First-principles data

Compound  Functional  Remark  Result
surface reaction CCHCH₂CCCHC_ads → CHCCCH₂CHC_ads + C_ads over Ir(111)  harmonic transition-state theory on rev-vdW-DF2  this method missed its lab check on barriers  log10 of the forward rate coefficient in s⁻¹ at 200 °C -1.4; log10 of the forward rate coefficient in s⁻¹ at 300 °C 1.2; log10 of the forward rate coefficient in s⁻¹ at 400 °C 3.0; log10 of the reverse rate constant in s⁻¹ at 300 °C, per site at unit coverages 1.4
Ag substituting for one Co atom at a depth of 0.2 Å in Al/Co-terminated CoAl(110)  BEEF-vdW on rescaled rev-vdW-DF2 geometries  the same calculation in rev-vdW-DF2 missed its lab check on pure metals  substitution energy ΔE_sub (Ag source: solid Ag, Co sink: bulk ferromagnetic Co) 0.18 eV; impurity segregation energy, E(this site) − E(same site type 4.1 Å deep) -1.98 eV